[r²SCAN+rVV10] a-Ag10As35Se55 (at.%) (remark: a learned potential made the glass): material density = 5.000 g/cm3, E = 21.0 GPa, mean coordination = 2.89, bond length averaged over all bonds = 2.515 Å, ΔE_form = -0.0272 eV atom⁻¹
[r²SCAN] a-HfO2–TiO2–ZrO2 (43 mol% HfO2, 37 mol% TiO2, 20 mol% ZrO2) (remark: a learned potential made the glass): static relative permittivity ε_r = 23.8
[r²SCAN+rVV10] amorphous Hf63Ti20La17 oxide (remark: a learned potential made the glass): material density = 7.778 g/cm3, E = 124 GPa, average cation coordination number = 6.37, bond length averaged over all bonds = 2.161 Å, ΔE_form = -3.66 eV atom⁻¹
[r²SCAN with HSE06's shift] amorphous In73Si14W13 oxide (remark: a learned potential made the glass): theoretical Tauc gap = 3.37 eV, optical constant n at 633 nm = 2.020
[r²SCAN] a-Co71Nb16B13 (at.%) (remark: a learned potential made the glass): material density = 8.581 g/cm3, mean coordination = 12.2, bond length averaged over all bonds = 2.517 Å, ΔE_form = 0.0219 eV atom⁻¹
[r²SCAN+D3] a-Ga11Ge25Sb13Te51 (at.%) (remark: a learned potential made the glass): energy of formation per atom = -0.0340 eV atom⁻¹
[r²SCAN with HSE06's shift] a-Al0.5Hf0.5O0.97N0.52 (remark: a learned potential made the glass): theoretical Tauc gap = 3.88 eV, optical constant n at 633 nm = 2.142
[r²SCAN+rVV10] a-(HfO2)0.795(Al2O3)0.136(SrO)0.068 (remark: a learned potential made the glass): material density = 8.035 g/cm3, E = 148 GPa, average cation coordination number = 6.06, bond length averaged over all bonds = 2.097 Å, ΔE_form = -3.61 eV atom⁻¹
[r²SCAN+rVV10] a-(Bi2O3)0.379(BaO)0.621 (remark: a learned potential made the glass): material density = 6.907 g/cm3, E = 34.0 GPa, average cation coordination number = 5.05, bond length averaged over all bonds = 2.489 Å, ΔE_form = -1.96 eV atom⁻¹
[r²SCAN with HSE06's shift] a-ZnO–In2O3–SnO2 (84.2 mol% ZnO, 5.3 mol% In2O3, 10.5 mol% SnO2) (remark: a learned potential made the glass): optical constant n at 633 nm = 2.103
[r²SCAN+rVV10] amorphous Si74B26 oxide (remark: a learned potential made the glass): material density = 2.170 g/cm3, E = 54.6 GPa, average cation coordination number = 3.74, bond length averaged over all bonds = 1.569 Å, ΔE_form = -2.85 eV atom⁻¹
[r²SCAN] amorphous Co68Ta20W12 (remark: a learned potential made the glass): material density = 12.81 g/cm3, mean coordination = 12.5, bond length averaged over all bonds = 2.633 Å, ΔE_form = 0.107 eV atom⁻¹
[r²SCAN+rVV10] amorphous Si13Te87 (remark: a learned potential made the glass): material density = 5.252 g/cm3, E = 19.2 GPa, mean coordination = 2.40, bond length averaged over all bonds = 2.711 Å, ΔE_form = 0.0835 eV atom⁻¹
[HSE06] a-Ge6Sb24Te70 (at.%) (remark: a learned potential made the glass): theoretical E_gap (excl. tail states) = 1.24 eV
[r²SCAN with HSE06's shift] amorphous Si66B29Ca5 oxide (remark: a learned potential made the glass): theoretical Tauc gap = 7.60 eV, optical constant n at 633 nm = 1.460
[r²SCAN with HSE06's shift] a-(SiO2)0.782(P2O5)0.121(BaO)0.069(Na2O)0.029 (remark: a learned potential made the glass): theoretical Tauc gap = 6.86 eV, optical constant n at 633 nm = 1.490
[r²SCAN] amorphous W57Al25Si18 (remark: a learned potential made the glass): material density = 12.65 g/cm3, mean coordination = 12.2, bond length averaged over all bonds = 2.788 Å, ΔE_form = 0.124 eV atom⁻¹
[r²SCAN] amorphous Si73Ba17Ge10 oxide (remark: a learned potential made the glass): static relative permittivity ε_r = 6.35
[r²SCAN] a-Si0.52Al0.3Y0.18O0.99N0.51 (remark: a learned potential made the glass): energy of formation per atom = -2.447 eV atom⁻¹
[r²SCAN] a-(SiO2)0.741(Ta2O5)0.176(TiO2)0.082 (remark: a learned potential made the glass): theoretical energy gap including band tails = 4.16 eV
[r²SCAN] amorphous Ge33Se36Te31 (remark: a learned potential made the glass): static relative permittivity ε_r = 14.0
[r²SCAN] amorphous Nb75Hf25 oxide (remark: a learned potential made the glass): static relative permittivity ε_r = 18.8
[r²SCAN+rVV10] a-La2O3–ZrO2 (66.7 mol% La2O3, 33.3 mol% ZrO2) (remark: a learned potential made the glass): material density = 6.129 g/cm3, E = 90.0 GPa, average cation coordination number = 6.48, bond length averaged over all bonds = 2.402 Å, ΔE_form = -3.69 eV atom⁻¹
[r²SCAN] a-Sb5Se82S13 (at.%) (remark: a learned potential made the glass): static relative permittivity ε_r = 8.31
[r²SCAN with HSE06's shift] amorphous Sb35Ge24Se41 (remark: a learned potential made the glass): optical constant n at 1550 nm = 4.226
[r²SCAN with HSE06's shift] a-Sb16Te58S26 (at.%) (remark: a learned potential made the glass): optical constant n at 1550 nm = 4.346
[r²SCAN+rVV10] amorphous Hf77Al12Ti11 oxide (remark: a learned potential made the glass): material density = 8.297 g/cm3, E = 143 GPa, average cation coordination number = 6.09, bond length averaged over all bonds = 2.062 Å, ΔE_form = -3.63 eV atom⁻¹
[r²SCAN with HSE06's shift] a-Ga8Ge26Te66 (at.%) (remark: a learned potential made the glass; this method failed a lab check: Tauc gap, between like materials): theoretical Tauc gap = 0.484 eV
[r²SCAN] a-(ZnO)0.529(In2O3)0.149(SiO2)0.172(MgO)0.149 (remark: a learned potential made the glass): static relative permittivity ε_r = 13.2
[r²SCAN] a-W72Al28 (at.%) (remark: a learned potential made the glass): material density = 14.59 g/cm3, mean coordination = 12.5, bond length averaged over all bonds = 2.836 Å, ΔE_form = 0.242 eV atom⁻¹
[r²SCAN+rVV10] amorphous Bi53Ta38Ti9 oxide (remark: a learned potential made the glass): material density = 7.987 g/cm3, E = 69.4 GPa, average cation coordination number = 5.66, bond length averaged over all bonds = 2.159 Å, ΔE_form = -2.31 eV atom⁻¹
[r²SCAN+rVV10] a-(SiO2)0.549(Al2O3)0.203(B2O3)0.105(MgO)0.144 (remark: a learned potential made the glass): material density = 2.578 g/cm3, E = 84.9 GPa, average cation coordination number = 4.07, bond length averaged over all bonds = 1.709 Å, ΔE_form = -2.96 eV atom⁻¹